Calculated properties

MACE-MPA-0 (machine-learned potential) gives a 2D sheet of As5P (both in-plane lattice constants changed by +0.75%) a lowest optical phonon at the zone centre (negative if imaginary) of 24.79 cm⁻¹.